Computed values

* Si(OH)2(NH2)(OSiH3) + H2O → Si(OH)3(NH2) + SiH3(OH) (in water), purely implicit solvation in pure water, undissociated molecules at 1 M: ωB97M-V/C-PCM//B3LYP-D4 (remark: checked against only a few measurements) ΔG at 25 °C 5.9 kJ/mol
* the aqueous reaction Si(NH2)(NHSiH3)3 + H2O → NH3 + Si(OH)(NHSiH3)3, undissociated molecules at 1 mol/L in pure water, no explicit solvent: LC-ωPBE-D3(BJ)/SMD//B3LYP-D4 (remark: checked against only a few measurements) ΔG at 25 °C -47.5 kJ/mol
* Si(NH2)3(NHBH2) + HF → BH2(NH2) + SiF(NH2)3 (in water), purely implicit solvation in pure water, undissociated molecules at 1 M: ωB97M-V/SMD//B3LYP-D4 (remark: ωB97M-V favors borates' fluorination far too much, to judge by measurements; the continuum hydrates HF too weakly) ΔG at 25 °C -103.5 kJ/mol, electronic energy change of the reaction -95.3 kJ/mol
* H2O + Ga(OH)2(NH2)(H2O) → NH3 + Ga(OH)3(H2O) (in water), purely implicit solvation in pure water, undissociated molecules at 1 M: PBE0-D3(BJ)/SMD//B3LYP-D4 (remark: checked against only a few measurements) ΔG at 25 °C 43.1 kJ/mol
* CH3C(O)OOH + SiF3(CH3) → CH3COOH + SiF3(OCH3) (in water), purely implicit solvation in pure water, undissociated molecules at 1 M: PBE0-D3(BJ)/SMD//B3LYP-D4 (remark: checked against only a few measurements) ΔG at 25 °C -301.3 kJ/mol
* H2O + Si(SiH3)4 → Si(OH)(SiH3)3 + SiH4 (in water), purely implicit solvation in pure water, undissociated molecules at 1 M: PBE0-D3(BJ)/SMD//B3LYP-D4 (remark: checked against only a few measurements) ΔG at 25 °C -25.9 kJ/mol
* the aqueous reaction H2O2 + GeCl3(OGeH3) → GeCl3(OOH) + GeH3(OH), undissociated molecules at 1 mol/L in pure water, no explicit solvent: ωB97M-V/C-PCM//B3LYP-D4 (remark: checked against only a few measurements) ΔG at 25 °C 28.5 kJ/mol
* HF + Si(NH2)2(NHSiH3)2 → SiH3(NH2) + SiF(NH2)2(NHSiH3) (in water), purely implicit solvation in pure water, undissociated molecules at 1 M: r2SCAN-D4/SMD//B3LYP-D4 (remark: checked against only a few measurements; the continuum hydrates HF too weakly) ΔG at 25 °C -86.6 kJ/mol
* the aqueous reaction H2O + Si(OH)3(OBF2) → BF2(OH) + Si(OH)4, undissociated molecules at 1 mol/L in pure water, no explicit solvent: r2SCAN-D4/SMD//B3LYP-D4 (remark: checked against only a few measurements) ΔG at 25 °C -16.0 kJ/mol
* the aqueous reaction H3PO4 + Ge(OH)3(OGeH3) → P(O)(OH)2(OGe(OH)3) + GeH3(OH), undissociated molecules at 1 mol/L in pure water, no explicit solvent: r2SCAN-D4/SMD//B3LYP-D4 (remark: checked against only a few measurements) ΔG at 25 °C 5.0 kJ/mol
* the aqueous reaction H2O + Sn(OH)3(NHSn(OH)3) → Sn(OH)3(NH2) + Sn(OH)4, undissociated molecules at 1 mol/L in pure water, no explicit solvent: DLPNO-CCSD(T)/CBS//B3LYP-D4 plus ωB97M-V/SMD solvation (remark: checked against only a few measurements) ΔG at 25 °C -15.2 kJ/mol
* NH3 + Si(OH)(OSiH3)3 → Si(OH)(NH2)(OSiH3)2 + SiH3(OH) (in water), purely implicit solvation in pure water, undissociated molecules at 1 M: LC-ωPBE-D3(BJ)/SMD//B3LYP-D4 (remark: checked against only a few measurements) ΔG at 25 °C 49.7 kJ/mol